First-principles data

According to r2SCAN, HfZrAu2Ga2(11-20) surface [P-6m2] (remark: on (11−20), N next to Zr, H to Au and Zr) has a r2SCAN activation energy for dissociation of adsorbed NH3 of 0.95 eV and a transition-state (TS) energy for NH3 splitting at the r2SCAN level of -0.43 eV.
At the vdW-DF3-opt2 level, SbTe [P-3m1] shows an atomic volume of 32.2 Å³ per atom.
According to RPBE, ZrFe10Si2(100) surface [Immm] has a ΔE_O (RPBE) of -1.596 eV.
According to r²SCAN+rVV10, Mg2GaPN4(010) surface [Pc] (atoms: as cut, against: CdTe) has a semilocal ionization energy of 5.28 eV and a semilocal EA of 1.29 eV.
According to r2SCAN, SrSn3O4 [P-62c] has an atomic volume of 18.2 Å³ per atom.
At the PBEsol level, α-PdBi2 [C2/m] shows a ΔE_f of -0.27 eV atom⁻¹.
According to RPBE, SrCaCu2(010) surface [Pmma] (slab: large) has a ΔE_H (RPBE) of -0.438 eV.
At the r²SCAN+rVV10 level, CaHf(BO3)2 [R-3] shows a net spin moment of 0.00 μB/atom.
According to r2SCAN, Os2TaAl [Fm-3m] has a net spin moment of 0.00 μB/atom.
At the r2SCAN level, Sc4NiIr2 [R-3m] shows a ΔE_f of -0.85 eV atom⁻¹.
At the HSE06 level, Na3AsSe3 [P2_13] shows a calculated energy band gap of 2.85 eV.
At the r2SCAN level, the (210) surface of Sc5Ir4Si10 [P4/mbm] shows a γ_surf of 1.71 J/m^2.
According to HSE06, NaZn2F5 [Cmcm] has a calculated energy band gap of 6.23 eV.
According to r2SCAN, Nb4MoSn2Si [I4/mcm] has a B_0 of 179 GPa.
According to r2SCAN, Ni4Nb2O9(010) surface [Pbcn] (slab: large) has a ΔE_F* (r2SCAN) of -0.899 eV.
According to r²SCAN+rVV10, CaAgZn [C2/m] has an atomic volume of 21.4 Å³ per atom.
According to r2SCAN, ScSn2(114) surface [I4_1/amd] has a γ_surf of 0.85 J/m^2.
According to r²SCAN+rVV10, Bi4As2Se3 [P-3m1] has a B_0 of 43 GPa.
At the r2SCAN level, ThPt4Ga6 [P-6m2] shows a net spin moment of 0.00 μB/atom.
According to r²SCAN+rVV10, Hf4BN3 [Pm-3m] has a G-modulus of 182 GPa and a Young's modulus of elasticity of 441 GPa.
According to optB86b-vdW, zirconium tungstate [P-3m1] has an exfoliation energy of 32.8 meV/Å².
According to HSE06, BaZnBe2O4 [P-62c] has an atomic volume of 12.0 Å³ per atom.
According to r²SCAN, against HSE06's band edges, the As_S defect in Cd2ZnS3 [Imm2] has an acceptor charge transition level referenced to the VBM of 1.08 eV and an energy separation between the deepest defect level and the nearest band edge of 1.08 eV.
According to r2SCAN, rock salt vanadium carbide [Fm-3m] has a mass per unit volume of 5.87 g/cc, an E_coh per atom of 6.68 eV atom⁻¹ and a DOS at E_F of 0.537 per eV per atom. As measured, it has a density of 5.81 g/cm³ and a cohesive energy of 7.315 eV per atom (NaCl type).